Simulation summary

## Th4Mg3Si2 (Amm2), (017) face
DFT (r2SCAN) results
surface formation energy: 0.93 J/m²

## Ga3Se4 (P-43m)
r2SCAN+rVV10 results
density ρ: 4.93 g/cm^3
energy relative to competing phases: 141 meV atom⁻¹
cohesive energy: 3.39 eV per atom
electronic DOS g(EF): 0.36 per eV per atom

## (N2O)(CF4)2(PF5)5 (R3m)
r2SCAN+rVV10 results
magnetic moment per atom: 0.00 μ_B/atom

## GdBi15O16(SO3)8 (P1), (101) surface
DFT (r2SCAN) results
surface formation energy: 0.41 J/m²

## Ta3AuC2Sb (P21/m), (001) face, sites: 1
RPA, on RPBE's structures results
adsorption energy ΔE_ads of H at the random-phase approximation (RPA) level: 0.48 eV

## SrCa4O5 (I4/m)
DFT (r2SCAN) results
bulk modulus B: 111 GPa

## Co5Ga4Ge (C2/m)
DFT (r2SCAN) results
E_form: -0.14 eV per atom

## Ba4PdIn2O8 (I4/mmm)
hybrid DFT (HSE06) results
calculated minimum direct band gap: 1.10 eV

## CrTa16Mo7O48 (P1)
r2SCAN+U results
E_form: -2.74 eV per atom

## YInWO6 (P2/c)
DFT (r2SCAN) results
volume: 12.2 Å³ per atom

## K3Gd3O5NH (C2/m)
DFT (r2SCAN) results
calculated energy gap: 3.19 eV

## ScHf5S8 (Cm)
DFT (r2SCAN) results
density ρ: 7.33 g/cm^3
energy relative to competing phases: 60 meV atom⁻¹
cohesive energy: 6.02 eV per atom
electronic DOS g(EF): 0.37 per eV per atom

## Hf26C (Im-3m)
DFT (r2SCAN) results
density ρ: 13.10 g/cm^3
energy relative to competing phases: 310 meV atom⁻¹
electronic DOS g(EF): 1.29 per eV per atom

## Y6NiGa3Ge2 (P21/m), (001) face
RPBE results
nitrogen adsorption energy calculated with the RPBE functional: -1.44 eV

## NdTiSbO6 (P-1)
HSEsol results
E_form: -2.74 eV per atom

## chalcopyrite ZnGeP2 (I-42d)
the study of doping limits (r2SCAN, against HSE06's band edges) results
VBM-referenced Fermi energy at the hole-doping limit: -0.15 eV
n-type pinning energy below the CBM: 0.23 eV
lower of the n-type and p-type doping limits: -0.15 eV

## V12Al3C8 (P63/mcm), neutral C monovacancy (v(C))
DFT (r2SCAN) results
change in total supercell magnetisation on introducing a vacancy: 0.00 Bohr magnetons

## CsZr2(AsO4)3 (P213)
DFT (r2SCAN) results
E_form: -2.28 eV per atom

## AgCuI2 (I-42d), (102) face
r2SCAN+rVV10 results
ionization energy: 5.42 eV

## Sc2Ni2SnTe (I-42d), (102) face
RPBE results
hydrogen adsorption energy calculated with the RPBE functional: -1.00 eV

## CaPbMgTeO6 (P21)
r2SCAN+U, scaled to measurement results
r2SCAN+U-derived photon energy of Mn(II) emission: 1.99 eV

## Sc3Ge2N4 (P-3m1)
DFT (r2SCAN) results
magnetic moment per atom: 0.00 μ_B/atom

## CdIn2Zr2S8 (Imm2)
r2SCAN+rVV10 results
density ρ: 4.24 g/cm^3
energy relative to competing phases: 54 meV atom⁻¹
cohesive energy: 4.54 eV per atom

## La2SnO (Cmcm)
DFT (r2SCAN) results
bulk modulus B: 66 GPa